Computed values

Compound  Space group  System  Functional  Volume [Å³/atom]
tetragonal NaLaZr2O6  P4/mmm, No. 123  pressure: 8 GPa  r2SCAN meta-GGA  13.3
orthorhombic Ge2ZrSiO6  Pmm2, No. 25  pressure: 3 GPa  PET-MAD-S 1.6 (machine-learned potential)  12.0
tetragonal Mg6Zn2CN  P4/mmm, No. 123  -  DFT (PBE)  16.5
orthorhombic ordered Ba1.5Sr0.5Bi  Immm, No. 71  +1.5% (010) biaxial strain  DFT (PBE)  46.1